First-principles data

BN (F-43m), interstitial H, charge -1, atom: N with 4 B at 1.51 to 1.98 Å, 3.2 Å from the defect; r²SCAN ΔSCF (remark: such values missed their lab check); N 1s core-level binding energy shift from the defect-free crystal -2.07 eV; N 1s initial-state CLS vs. defect-free bulk -1.94 eV; final-state relaxation contribution to the N 1s BE shift from the perfect-lattice value -0.13 eV
GaN, layered hexagonal, buckling suppressed by constraint, In dopant on 8.33% of cation sites, zero stress, one Ga44In4N48 special quasirandom structure (SQS); DFT-LDA (remark: not checked against measurements); energy above the wurtzite phase 471.0 meV per formula unit
bulk solid phase of HfF4 (C2/c), etch reaction HfF4(s) + 3 H2(g) → HfH3F(g) + 3 HF(g); ωB97M-V//r²SCAN+rVV10 (remark: only r2SCAN+rVV10 has a lab check's verdict); overall reaction energy, normalised to the number of atoms removed 9.31 eV
wurtzite Al0.67Sc0.33N with 8.33% Y on the cation sublattice, (0001) thin film under +1% biaxial strain, one quasirandom Al28Sc16Y4N48 supercell; r²SCAN+rVV10; effective coordination number of Al 4.0; average bond length of Al 1.922 Å; effective coordination number of Sc 4.1; average bond length of Sc 2.097 Å; effective coordination number of Y 4.2; average bond length of Y 2.226 Å